{"formula": "CsRbIrClBr5", "sg": "Imm2", "xc": "SCAN+rVV10", "remark": "doubtful: it includes the strain energy of another functional's geometry", "ΔE_mix vs. I4mm Cs2IrClBr5 and I4mm Rb2IrClBr5 [meV/atom]": -2.895}